DFT results

crystal	space group	theory	remark	mixing energy relative to CaWO4 and BaWO4 in the I41/a structure [meV/atom]
barium calcium tungsten oxide BaCaW2O8	I-4	optB86b-vdW	doubtful: it includes the strain energy of another functional's geometry	34.06